Relaxed structures from a DFT study of Si on Hf's site near the interface of orthorhombic Hf0.5Zr0.5O2(100) on amorphous SiO2

They can include metastable forms and reference structures, such as a clean host or a free molecule. Learned potentials proposed many of the starting structures, and made any amorphous part.

A periodic cell (Hf24O174Si38Zr25, charge +1, net moment 1 μB), relaxed in r2SCAN:
261
Lattice="11.3069 0 0 0.0483 11.343 0 0 0 25.8547" pbc="T T T"
O 9.698 8.005 0.006
O 11.19 10.284 0.055
O 2.888 6.02 0.173
O 4.951 7.676 0.235
O 6.769 1.072 0.256
O 9.331 1.889 0.262
O 0.348 6.794 0.313
O 7.279 8.861 0.256
O 2.455 10.916 0.341
O 4.891 4.125 0.424
Zr 2.421 1.863 0.922
Zr 9.132 4.117 0.905
Hf 1.101 4.996 0.927
Hf 3.545 9.281 1.028
Zr 11.299 8.61 1.206
Zr 4.657 5.856 1.302
Zr 6.835 10.662 1.305
Hf 10.496 0.627 1.42
Hf 5.924 2.778 1.367
Hf 8.25 7.403 1.39
O 4.243 1.586 1.752
O 10.959 3.704 1.815
O 6.614 6.225 1.838
O 8.784 10.817 1.804
O 1.87 8.423 1.88
O 7.722 3.31 2.319
O 5.302 10.09 2.41
O 0.96 1.099 2.452
O 2.09 3.409 2.494
O 8.93 5.622 2.575
O 9.902 7.962 2.572
O 3.242 5.58 2.689
O 4.17 7.926 2.676
O 11.022 10.254 2.698
O 6.409 1.097 2.919
O 0.726 6.149 2.928
O 7.48 8.737 2.949
O 5.333 4.05 3.021
O 2.961 10.686 2.975
O 9.853 1.667 3.093
Zr 4.473 0.475 3.55
Zr 0.318 2.894 3.624
Zr 7.091 5.147 3.635
Zr 2.436 7.32 3.625
Zr 9.243 9.733 3.744
Hf 8.054 1.854 3.954
Hf 3.52 4.064 4.045
Hf 10.329 6.312 4.023
Hf 5.662 8.625 3.982
Hf 1.228 10.903 3.988
O 3.575 1.996 4.516
O 10.415 4.286 4.536
O 5.845 6.56 4.489
O 1.275 8.827 4.51
O 8.05 11.172 4.58
O 7.555 3.592 4.826
O 0.557 1.309 5.04
O 5.14 10.464 5.047
O 2.885 5.775 5.148
O 9.599 8.119 5.061
O 8.502 5.866 5.237
O 1.757 3.551 5.275
O 3.982 8.138 5.28
O 10.726 10.414 5.271
O 9.242 2.022 5.728
O 0.286 6.569 5.687
O 6.998 8.853 5.676
O 2.537 11.125 5.683
O 4.915 4.136 5.843
O 6.294 1.69 5.92
Zr 2.355 1.811 6.325
Zr 9.044 4.049 6.28
Zr 4.608 6.38 6.325
Zr 0.098 8.645 6.274
Zr 6.881 10.945 6.357
Hf 10.387 0.651 6.607
Hf 8.131 7.446 6.589
Hf 3.668 9.71 6.62
Hf 1.369 5.135 6.667
Si 5.592 3.033 6.928
O 6.444 6.309 7.133
O 1.948 8.619 7.149
O 10.954 4.011 7.164
O 8.716 10.838 7.181
O 4.247 1.934 7.261
O 7.278 3.466 7.483
O 0.819 1.151 7.606
O 9.899 7.931 7.642
O 3.16 5.66 7.713
O 5.394 10.239 7.679
O 11.048 10.222 7.84
O 8.766 5.614 7.865
O 4.281 7.992 7.867
O 1.989 3.398 7.965
O 6.588 1.04 8.06
O 0.76 6.283 8.345
O 7.524 8.596 8.331
O 3.061 10.947 8.339
O 9.707 1.866 8.379
O 5.186 3.909 8.404
Zr 6.925 5.215 8.896
Zr 2.508 7.444 8.896
Zr 9.235 9.733 8.901
Zr 4.738 0.651 9.026
Zr 0.165 2.919 8.951
Hf 10.206 6.413 9.185
Hf 1.217 10.85 9.16
Hf 5.712 8.707 9.302
Hf 7.944 1.915 9.393
Hf 3.375 4.052 9.4
O 5.684 6.607 9.672
O 1.224 8.795 9.656
O 10.316 4.372 9.847
O 3.521 1.981 10.034
O 8.301 11.294 9.984
O 0.597 1.232 10.12
O 9.612 8.157 10.235
O 2.711 5.842 10.285
O 5.14 10.463 10.285
O 7.321 3.698 10.356
O 8.398 5.988 10.406
O 10.714 10.392 10.38
O 3.896 8.215 10.542
O 1.598 3.562 10.65
O 6.178 1.457 10.659
O 7.032 8.968 10.94
O 4.68 4.316 11.04
O 11.309 6.561 11.022
O 2.255 10.853 11.122
O 9.159 2.212 11.165
Zr 9.034 4.297 11.509
Zr 4.451 6.422 11.465
Zr 0.145 8.677 11.461
Zr 2.159 1.559 11.551
Hf 10.011 0.421 11.699
Zr 6.741 10.958 11.728
Hf 8.246 7.573 11.844
Hf 1.222 5.289 11.887
Hf 5.886 3.054 12.143
O 6.386 6.414 12.156
O 1.847 8.232 12.287
Hf 3.362 9.525 12.327
O 10.855 4.011 12.536
O 0.261 1.5 12.64
O 8.47 11.125 12.612
O 3.013 5.816 12.859
O 9.897 8.202 12.89
O 3.468 0.983 12.982
O 8.778 5.829 13.005
O 10.988 10.342 12.964
O 5.177 10.396 13.122
O 6.079 1.282 13.171
O 7.436 3.842 13.222
O 4.616 7.779 13.186
O 1.881 3.291 13.292
Si 0.265 2.892 13.445
O 7.293 8.331 13.524
O 4.514 3.43 13.581
Si 6.11 7.28 13.575
Si 4.788 0.51 13.818
O 0.801 5.876 13.802
Si 10.346 9.288 14.04
Si 7.807 5.18 14.161
O 2.702 9.877 14.176
Si 3.15 3.515 14.411
Si 2.284 6.136 14.352
O 6.487 6.061 14.619
O 0.32 8.713 14.822
O 11.019 2.693 14.896
O 9.212 9.605 15.144
O 2.887 4.893 15.203
O 2.56 7.458 15.207
Si 1.885 8.938 15.195
O 4.746 0.667 15.439
O 2.849 2.346 15.488
O 8.685 4.978 15.493
O 0.355 0.281 15.974
Si 11.055 1.754 16.216
Si 4.084 1.829 16.396
O 9.524 7.343 16.442
O 9.504 1.554 16.619
O 5.043 3.147 16.554
Si 9.223 8.932 16.64
Si 9.409 5.758 16.734
O 1.799 9.556 16.706
O 10.802 4.992 17.05
Si 0.554 10.491 17.154
O 0.546 2.615 17.326
O 7.49 3.06 17.329
O 7.799 9.128 17.437
O 10.466 9.666 17.401
Si 6.031 3.564 17.771
O 3.644 1.394 17.895
Si 8.69 2.154 17.877
Si 11.084 3.798 18.128
O 8.629 5.561 18.117
O 6.09 5.138 18.176
O 0.863 11.33 18.503
O 8.064 0.927 18.703
O 9.732 3.084 18.714
Si 7.091 8.895 18.909
Si 7.339 5.79 19.026
O 5.556 2.716 19.061
O 5.478 9.05 19.189
O 0.672 4.325 19.336
O 7.318 7.361 19.32
Si 4.237 1.831 19.361
O 1.277 6.905 19.684
O 7.811 9.931 19.919
Si 8.446 0.044 19.998
Si 0.318 10.952 19.979
O 4.676 0.504 20.144
O 0.567 9.378 20.093
O 10.072 11.248 20.103
O 3.291 2.653 20.408
O 7.49 5.031 20.439
Si 1.176 5.436 20.362
O 3.102 8.722 20.407
Si 1.567 8.235 20.571
Si 4.706 8.783 20.613
O 2.654 5.109 20.901
O 0.996 0.461 21.125
O 5.099 4.346 21.213
O 7.968 0.849 21.29
Si 3.58 3.913 21.422
O 5.207 7.429 21.357
Si 4.675 0.142 21.727
Si 6.602 4.591 21.713
O 0.205 5.515 21.664
O 5.08 9.921 21.713
O 1.115 7.931 22.105
O 7.234 3.232 22.296
O 3.251 0.383 22.395
Si 7.222 1.633 22.448
Si 1.684 0.653 22.556
O 5.717 1.06 22.552
O 6.518 5.752 22.847
Si 0.477 6.617 22.825
Si 5.487 7.004 22.896
O 3.373 3.696 23.023
O 1.401 2.134 23.151
O 4.111 6.666 23.665
O 10.422 6.796 23.673
O 1.191 10.922 23.66
O 8.047 1.324 23.815
O 6.194 8.204 23.756
O 1.624 6.187 23.87
Si 2.515 2.863 24.115
Si 2.839 6.933 24.657
O 3.324 1.751 24.953
O 2.662 8.467 25.148
Si 5.894 8.69 25.247
Si 1.139 11.099 25.246
Si 7.932 1.892 25.293
Si 10.206 6.46 25.255
O 1.882 3.596 25.483
O 10.709 4.812 25.496
O 7.445 3.403 25.592
O 5.227 10.118 25.634
O 0.604 1.232 25.77
O 8.658 5.913 25.805

A periodic cell (Hf24O174Si38Zr25, charge +2), relaxed in r2SCAN:
261
Lattice="11.3069 0 0 0.0483 11.343 0 0 0 25.8547" pbc="T T T"
O 9.658 7.979 0.002
O 11.158 10.267 0.039
O 2.864 5.998 0.141
O 4.934 7.641 0.204
O 7.253 8.831 0.242
O 6.744 1.038 0.304
O 9.296 1.877 0.268
O 0.31 6.77 0.295
O 2.423 10.895 0.322
O 4.839 4.073 0.458
Zr 2.404 1.839 0.889
Zr 9.091 4.104 0.893
Hf 1.073 4.968 0.871
Hf 3.505 9.25 0.975
Zr 11.256 8.586 1.184
Zr 4.629 5.832 1.278
Zr 6.809 10.602 1.303
Hf 10.474 0.609 1.396
Hf 5.89 2.74 1.41
Hf 8.213 7.367 1.391
O 4.21 1.537 1.754
O 10.923 3.687 1.785
O 1.831 8.4 1.849
O 8.753 10.811 1.818
O 6.576 6.197 1.859
O 0.931 1.076 2.439
O 7.701 3.297 2.368
O 2.05 3.394 2.449
O 5.26 10.075 2.407
O 8.895 5.601 2.566
O 4.134 7.892 2.63
O 9.863 7.946 2.572
O 3.195 5.573 2.656
O 10.992 10.231 2.675
O 0.692 6.133 2.926
O 7.438 8.742 2.923
O 6.361 1.111 2.998
O 5.287 4.014 3.048
O 2.922 10.634 2.978
O 9.828 1.638 3.088
Zr 4.422 0.44 3.551
Zr 0.265 2.892 3.579
Zr 2.388 7.31 3.593
Zr 7.066 5.078 3.652
Zr 9.221 9.728 3.721
Hf 5.596 8.58 3.916
Hf 8.051 1.824 3.97
Hf 3.436 4.063 3.988
Hf 10.301 6.285 4.011
Hf 1.187 10.875 3.963
O 3.532 1.984 4.499
O 10.365 4.255 4.502
O 5.769 6.491 4.472
O 1.226 8.795 4.486
O 7.998 11.132 4.625
O 7.436 3.513 4.922
O 0.51 1.301 5.024
O 2.846 5.794 5.148
O 9.551 8.103 5.067
O 5.165 10.469 5.071
O 1.68 3.577 5.215
O 8.468 5.814 5.224
O 3.959 8.163 5.248
O 10.706 10.398 5.259
O 6.93 8.685 5.611
O 9.226 2.007 5.749
O 0.22 6.542 5.702
O 2.493 11.111 5.664
O 4.714 4.083 5.824
Zr 2.204 1.825 6.24
Zr 9.039 4.016 6.312
Zr 4.599 6.418 6.303
Zr 0.079 8.641 6.269
Zr 6.943 10.536 6.406
Hf 10.387 0.642 6.632
O 6.415 1.897 6.569
Hf 8.184 7.364 6.591
Hf 3.632 9.732 6.613
Hf 1.367 5.146 6.668
Si 5.146 3.001 6.935
O 6.443 6.198 7.127
O 1.947 8.58 7.118
O 8.757 10.846 7.147
O 4.048 1.818 7.249
O 10.937 3.987 7.163
O 0.853 1.133 7.625
O 3.195 5.648 7.73
O 9.9 7.978 7.653
O 5.347 10.294 7.708
O 4.305 7.997 7.826
O 11.07 10.225 7.84
O 6.563 1.169 7.855
O 1.972 3.422 7.942
O 8.792 5.77 7.86
O 7.88 3.478 7.978
O 7.46 8.771 8.144
O 0.78 6.29 8.34
O 5.256 3.785 8.366
O 3.044 10.857 8.389
O 9.823 1.685 8.46
Zr 7.031 5.198 8.925
Zr 2.518 7.472 8.882
Zr 9.236 9.781 8.904
Zr 0.154 2.913 8.966
Zr 4.702 0.636 9.054
Hf 10.245 6.453 9.202
Hf 1.204 10.873 9.183
Hf 5.702 8.712 9.304
Hf 8.002 2.002 9.414
Hf 3.337 4.082 9.423
O 1.21 8.803 9.649
O 5.735 6.625 9.664
O 10.327 4.388 9.845
O 8.132 11.276 9.821
O 3.495 1.979 9.998
O 0.612 1.256 10.178
O 9.611 8.187 10.221
O 2.708 5.878 10.287
O 5.11 10.465 10.304
O 8.439 5.999 10.41
O 10.689 10.433 10.39
O 7.294 3.746 10.526
O 3.905 8.221 10.503
O 6.169 1.482 10.556
O 1.636 3.596 10.647
O 7.056 8.962 10.87
O 4.671 4.327 10.996
O 11.313 6.587 11.045
O 9.209 2.228 11.147
O 2.252 10.871 11.153
Zr 4.478 6.44 11.443
Zr 0.169 8.702 11.472
Zr 2.197 1.582 11.577
Zr 9.062 4.331 11.555
Hf 10.13 0.475 11.739
Zr 6.782 10.991 11.651
Hf 8.269 7.599 11.845
Hf 1.251 5.329 11.909
Hf 5.929 3.101 12.137
O 6.404 6.42 12.156
O 1.874 8.247 12.272
Hf 3.396 9.547 12.335
O 10.898 4.032 12.548
O 8.524 11.136 12.499
O 0.336 1.534 12.704
O 3.053 5.848 12.86
O 9.919 8.234 12.884
O 3.54 1.03 12.961
O 8.797 5.865 13.02
O 11.028 10.365 12.988
O 6.145 1.305 13.098
O 4.641 7.817 13.149
O 5.224 10.425 13.093
O 1.929 3.346 13.301
O 7.471 3.866 13.269
Si 0.32 2.944 13.487
O 7.303 8.373 13.483
O 4.565 3.487 13.572
Si 6.129 7.309 13.562
Si 4.864 0.54 13.787
O 0.846 5.906 13.818
Si 10.375 9.3 14.053
Si 7.829 5.213 14.189
O 2.723 9.909 14.164
Si 3.208 3.559 14.417
Si 2.333 6.169 14.362
O 6.513 6.115 14.626
O 0.354 8.716 14.815
O 11.038 2.737 14.92
O 9.231 9.609 15.143
O 2.942 4.931 15.213
O 2.614 7.499 15.199
Si 1.916 8.967 15.194
O 4.824 0.712 15.402
O 2.902 2.367 15.463
O 8.707 5.013 15.514
O 0.372 0.301 15.96
Si 11.071 1.77 16.225
Si 4.136 1.851 16.375
O 5.078 3.179 16.544
O 9.558 7.36 16.456
O 9.522 1.563 16.625
Si 9.242 8.946 16.649
O 1.825 9.587 16.697
Si 9.44 5.778 16.76
O 10.829 5.002 17.062
Si 0.574 10.515 17.145
O 0.572 2.62 17.332
O 7.518 3.085 17.329
O 7.817 9.136 17.439
O 10.488 9.688 17.391
Si 6.059 3.586 17.774
O 3.681 1.399 17.862
Si 8.707 2.169 17.883
Si 11.108 3.801 18.136
O 8.661 5.581 18.142
O 6.118 5.157 18.184
O 0.828 0.005 18.496
O 8.063 0.953 18.712
O 9.755 3.091 18.72
Si 7.094 8.903 18.908
Si 7.363 5.805 19.042
O 5.573 2.722 19.051
O 5.476 9.04 19.167
Si 4.252 1.836 19.338
O 0.706 4.313 19.339
O 7.34 7.377 19.336
O 1.285 6.9 19.676
O 7.789 9.954 19.918
Si 8.443 0.057 19.998
Si 0.315 10.949 19.96
O 4.67 0.502 20.12
O 0.566 9.375 20.066
O 10.068 11.24 20.075
O 3.299 2.66 20.379
Si 1.184 5.435 20.362
O 3.096 8.724 20.401
O 7.506 5.037 20.451
Si 1.562 8.234 20.559
Si 4.703 8.776 20.59
O 2.653 5.113 20.925
O 0.986 0.453 21.111
O 5.106 4.344 21.201
O 7.991 0.853 21.306
O 5.2 7.417 21.331
Si 3.587 3.909 21.406
O 0.185 5.516 21.643
Si 4.669 0.133 21.7
Si 6.606 4.587 21.712
O 5.084 9.914 21.689
O 1.095 7.931 22.093
O 7.232 3.229 22.307
O 3.245 0.36 22.379
Si 7.21 1.629 22.447
Si 1.679 0.633 22.535
O 5.704 1.059 22.524
O 6.507 5.746 22.847
Si 0.447 6.617 22.803
Si 5.471 6.993 22.868
O 3.386 3.67 23.008
O 1.397 2.114 23.134
O 4.089 6.653 23.632
O 1.175 10.904 23.641
O 10.392 6.791 23.658
O 6.171 8.198 23.729
O 7.994 1.307 23.837
O 1.589 6.172 23.853
Si 2.513 2.842 24.085
Si 2.817 6.908 24.62
O 3.313 1.733 24.94
O 2.641 8.443 25.119
Si 10.165 6.441 25.232
Si 5.873 8.665 25.221
Si 1.107 11.081 25.222
Si 7.884 1.865 25.315
O 1.859 3.575 25.448
O 10.663 4.79 25.472
O 7.389 3.372 25.637
O 5.202 10.088 25.627
O 0.578 1.214 25.754
O 8.615 5.893 25.791

A periodic cell (Hf24O174Si38Zr25, charge +1, net moment 1 μB), relaxed in r2SCAN:
261
Lattice="11.3069 0 0 0.0483 11.343 0 0 0 25.8547" pbc="T T T"
O 9.672 8.016 0.009
O 11.165 10.288 0.055
O 2.871 6.027 0.157
O 4.934 7.681 0.226
O 6.739 1.084 0.277
O 9.299 1.903 0.269
O 0.325 6.808 0.3
O 7.256 8.873 0.256
O 2.428 10.926 0.332
O 4.86 4.131 0.437
Zr 2.39 1.87 0.901
Zr 9.098 4.141 0.901
Hf 1.079 5.006 0.906
Hf 3.519 9.289 1.016
Zr 11.269 8.614 1.209
Zr 4.638 5.869 1.3
Zr 6.812 10.665 1.308
Hf 10.463 0.634 1.415
Hf 5.895 2.792 1.394
Hf 8.224 7.412 1.395
O 4.212 1.591 1.741
O 10.922 3.715 1.793
O 6.591 6.234 1.846
O 8.755 10.825 1.806
O 1.847 8.428 1.861
O 0.925 1.103 2.445
O 7.695 3.343 2.356
O 2.042 3.424 2.442
O 5.281 10.106 2.42
O 8.911 5.637 2.562
O 9.871 7.977 2.58
O 3.194 5.599 2.662
O 4.153 7.935 2.667
O 10.985 10.262 2.694
O 0.696 6.161 2.918
O 6.371 1.142 2.954
O 5.292 4.068 3.034
O 7.452 8.748 2.956
O 2.928 10.674 2.965
O 9.806 1.677 3.091
Zr 4.432 0.482 3.535
Zr 0.26 2.909 3.593
Zr 7.084 5.152 3.647
Zr 2.414 7.336 3.614
Zr 9.213 9.751 3.753
Hf 8.026 1.892 3.987
Hf 3.438 4.075 3.992
Hf 10.307 6.323 4.022
Hf 5.635 8.641 3.989
Hf 1.194 10.895 3.977
O 3.484 1.987 4.47
O 10.37 4.285 4.508
O 5.808 6.554 4.492
O 1.23 8.814 4.485
O 8.007 11.202 4.589
O 7.495 3.618 4.904
O 0.496 1.312 5.025
O 2.849 5.801 5.142
O 9.571 8.134 5.069
O 5.114 10.506 5.062
O 1.675 3.584 5.21
O 8.483 5.885 5.217
O 3.963 8.159 5.27
O 10.701 10.414 5.269
O 0.239 6.551 5.7
O 6.949 8.853 5.689
O 2.467 11.094 5.685
O 9.207 2.021 5.766
O 4.693 4.057 5.796
O 6.263 1.792 6.055
Zr 2.203 1.818 6.25
Zr 9.052 4.072 6.312
Zr 4.597 6.398 6.311
Zr 0.085 8.651 6.275
Zr 6.862 10.945 6.369
Hf 10.35 0.636 6.643
Hf 8.137 7.452 6.59
Hf 3.646 9.722 6.63
Hf 1.367 5.136 6.665
Si 5.207 2.875 6.804
O 6.442 6.192 7.104
O 1.949 8.569 7.129
O 4.06 1.746 7.215
O 10.951 3.974 7.162
O 8.7 10.785 7.162
O 0.834 1.111 7.609
O 9.917 7.959 7.644
O 3.199 5.615 7.718
O 5.397 10.222 7.692
O 8.791 5.745 7.831
O 4.298 7.965 7.843
O 11.055 10.21 7.841
O 1.985 3.384 7.924
O 7.856 3.431 7.916
O 6.596 1.01 8.077
O 5.287 3.688 8.268
O 0.781 6.263 8.341
O 7.524 8.554 8.332
O 3.067 10.822 8.393
O 9.811 1.663 8.471
Zr 7.03 5.163 8.878
Zr 2.522 7.434 8.889
Zr 9.232 9.735 8.911
Zr 0.164 2.884 8.957
Zr 4.742 0.595 9.06
Hf 10.231 6.43 9.184
Hf 1.216 10.833 9.168
Hf 5.725 8.662 9.302
Hf 7.971 1.969 9.393
Hf 3.385 4.023 9.379
O 5.706 6.552 9.654
O 1.225 8.77 9.655
O 10.325 4.36 9.828
O 3.52 1.949 9.994
O 8.255 11.254 9.959
O 0.637 1.218 10.144
O 9.623 8.155 10.24
O 2.727 5.821 10.265
O 5.139 10.425 10.307
O 8.432 5.971 10.392
O 10.723 10.386 10.384
O 7.288 3.715 10.489
O 3.909 8.177 10.523
O 6.185 1.441 10.645
O 1.642 3.555 10.614
O 7.034 8.934 10.94
O 4.684 4.27 10.978
O 11.325 6.553 11.025
O 2.279 10.837 11.143
O 9.194 2.212 11.16
Zr 4.484 6.386 11.432
Zr 9.057 4.295 11.528
Zr 0.166 8.669 11.47
Zr 2.196 1.544 11.554
Hf 10.058 0.428 11.699
Zr 6.78 10.952 11.706
Hf 8.266 7.559 11.844
Hf 1.252 5.282 11.872
Hf 5.933 3.049 12.137
O 6.408 6.377 12.153
O 1.869 8.221 12.285
Hf 3.401 9.499 12.322
O 10.895 4.001 12.522
O 8.51 11.114 12.591
O 0.302 1.494 12.655
O 3.04 5.812 12.839
O 9.912 8.201 12.891
O 3.524 1.012 12.972
O 8.799 5.823 13.012
O 11.014 10.339 12.966
O 5.205 10.395 13.118
O 6.131 1.277 13.162
O 4.641 7.765 13.158
O 1.917 3.299 13.276
O 7.479 3.819 13.262
Si 0.304 2.895 13.446
O 7.31 8.308 13.518
O 4.554 3.464 13.564
Si 6.127 7.255 13.564
Si 4.835 0.512 13.808
O 0.828 5.878 13.784
Si 10.362 9.289 14.039
Si 7.831 5.169 14.175
O 2.724 9.88 14.161
Si 2.311 6.143 14.333
Si 3.189 3.532 14.393
O 6.504 6.048 14.62
O 0.337 8.713 14.82
O 11.048 2.711 14.896
O 9.226 9.607 15.141
O 2.915 4.905 15.189
O 2.583 7.466 15.19
Si 1.905 8.945 15.182
O 4.784 0.679 15.429
O 2.884 2.357 15.464
O 8.711 4.992 15.508
O 0.374 0.296 15.965
Si 11.074 1.767 16.213
Si 4.113 1.841 16.38
O 5.068 3.161 16.546
O 9.543 7.356 16.457
O 9.523 1.567 16.616
Si 9.238 8.945 16.642
Si 9.431 5.772 16.75
O 1.82 9.568 16.691
O 10.824 5.007 17.064
Si 0.574 10.502 17.142
O 0.565 2.625 17.326
O 7.509 3.076 17.329
O 7.816 9.146 17.44
O 10.485 9.683 17.393
Si 6.049 3.578 17.769
O 3.659 1.409 17.876
Si 8.706 2.166 17.875
Si 11.102 3.803 18.133
O 8.65 5.572 18.133
O 6.108 5.151 18.177
O 0.88 11.339 18.494
O 8.07 0.944 18.704
O 9.75 3.089 18.716
Si 7.098 8.91 18.908
Si 7.352 5.804 19.031
O 5.566 2.725 19.055
O 5.482 9.059 19.181
Si 4.241 1.846 19.346
O 0.688 4.322 19.346
O 7.329 7.377 19.32
O 1.275 6.91 19.677
O 7.806 9.952 19.922
Si 8.45 0.061 19.998
Si 0.323 10.958 19.964
O 4.662 0.514 20.131
O 0.566 9.383 20.074
O 10.076 11.257 20.085
O 3.292 2.673 20.388
O 7.495 5.05 20.447
Si 1.176 5.445 20.365
O 3.1 8.726 20.396
Si 1.563 8.241 20.561
Si 4.705 8.791 20.602
O 2.654 5.127 20.909
O 0.998 0.46 21.115
O 5.101 4.356 21.208
O 7.986 0.865 21.297
O 5.207 7.439 21.349
Si 3.58 3.925 21.413
Si 4.665 0.153 21.713
Si 6.6 4.605 21.714
O 0.194 5.529 21.658
O 5.074 9.932 21.701
O 1.104 7.945 22.094
O 7.233 3.245 22.297
O 3.245 0.389 22.393
Si 7.216 1.646 22.446
Si 1.676 0.656 22.548
O 5.711 1.073 22.529
O 6.509 5.764 22.85
Si 0.46 6.635 22.817
Si 5.477 7.016 22.89
O 3.368 3.698 23.012
O 1.387 2.14 23.133
O 4.096 6.676 23.651
O 10.404 6.818 23.665
O 1.173 10.929 23.653
O 8.013 1.336 23.829
O 6.178 8.219 23.751
O 1.606 6.201 23.861
Si 2.498 2.871 24.098
Si 2.825 6.943 24.644
O 3.3 1.759 24.941
O 2.652 8.478 25.133
Si 10.178 6.476 25.246
Si 5.875 8.7 25.243
Si 1.109 11.104 25.239
Si 7.896 1.903 25.307
O 1.853 3.606 25.458
O 10.675 4.828 25.486
O 7.407 3.413 25.616
O 5.205 10.126 25.634
O 0.572 1.238 25.759
O 8.625 5.932 25.793
